Computed values

RuCo₄Si₁₀ (#12) (under 2 GPa) was studied in PBE, where its density of states within about 0.4 eV of the Fermi level equals 0.333 states/eV per atom.
Within PBE, Y₂Sc₄GaN₇ (#160) (at the lattice parameters of Y₂Sc₄InN₇) is found to have a mean distance to the nearest neighbour of 2.314 Å and a mean distance from the Ga site to its 6 nearest neighbours of 2.259 Å.
NaMgBO₃ (#15) (+1% [100] uniaxial strain, lateral dimensions fixed) was studied in PBE, where its static dielectric constant equals 9.1.
Within PBE, CuPt-ordered InAs₀.₅Sb₀.₅ is found to have a density of 5.359 g/cm³, a mean distance to the nearest neighbour of 2.730 Å, a lattice constant a of 4.536 Å, a lattice constant c of 22.24 Å and a mean distance from the In site to its 4 nearest neighbours of 2.780 Å.
wurtzite ZnO (P63mc) (+2% uniaxial strain along [11-20]) was studied in GLLB-SC, where its calculated smallest direct gap equals 2.202 eV. Experiment gives unstrained ZnO (P63mc) a band gap of 3.44 eV (0 K).
Ir₃Co₅Si₈ (#8) was studied in MACE-MPA-0 (machine-learned potential), where its volume equals 12.8 Å³/atom.
Within GFN1-xTB (tight binding), Ga₃PAs₂ (#8) (Cm ordered phase, 50% dissimilar pairs) is found to have a volume of 23.4 Å³/atom.
Within WC, Pt₂CuAl (#123) (under uniaxial strain of -1.5% in the [110] direction) is found to have a calculated band gap of 0.00 eV.